Computed values

AlN(0001) with NH<sub>2</sub> on three in four of the top Al atoms and NH<sub>3</sub> on the rest, recoil ejection of NH3 from the surface, COM kick to NH<sub>3</sub> along the outward normal, 1 N-Al bond to slab, group's N at depth 0.61 Å from topmost atom, A<sub>cell</sub> = 1.00 nm², T = 0 K by DFT-r2SCAN => length of its N-Al bond to the surface (before the kick) 1.93 Å, mean N-H bond length within the group (before the kick) 1.04 Å, total Bader charge of the group (before the kick) -0.06 e, Bader charge of the kicked N (before the kick) -1.57 e, mean Bader charge of the Al bonded to it (before the kick) 2.40 e